orthorhombic AsPTa2(010) surface (space group Imm2), 5.1 Å film / GGA-PBE / DOS within ~0.2 eV of EF 0.823 states/eV per atom
trigonal AlInN2 (space group P3m1), neutral V_Al center, 36-atom cell, from the pure elements / optB88-vdW (remark: doubtful: it includes the strain energy of another functional's geometry) / formation energy 8.61 eV
monoclinic Bi2Sb2Se3Te3 (space group Pm) / PBE+D3(BJ) / calculated minimum vertical band gap 0.280 eV
hcp Co (space group P63/mmc) / PW91 / net spin moment 1.61 μB per atom; vs measured: saturation moment per atom 1.7 μB (bulk)
trigonal AsGaInSb (space group P3m1), neutral V_In center, 36-atom cell, from the pure elements / GGA-PBE / formation energy 2.65 eV
Sc2Y (space group R-3m) / GGA-PBEsol / length of lattice vector a 3.348 Å / cell length c 23.88 Å / theoretical density 3.843 g/cm³ / mean nearest-neighbour distance 3.219 Å / shortest interatomic distance d_min 3.156 Å
WMoTe4 (space group Pm) / LDA (remark: doubtful: it includes the strain energy of another functional's geometry) / formation energy from the elements -0.20 eV/atom
monoclinic Ti2W3(100) surface (space group C2/m), 6.4 Å film / rev-vdW-DF2 (remark: doubtful: it includes the strain energy of another functional's geometry) / specific surface energy 3.57 J/m²